RuAl (CsCl prototype), Σ3 (111)[11̄0] symmetric tilt grain boundary, Ge on Ru site, area per solute atom of 0.62 nm² by r2SCAN (remark: not checked against measurements) → segregation energy from a substitutional site in bulk RuAl (negative if bound) (most stable site) -0.93 eV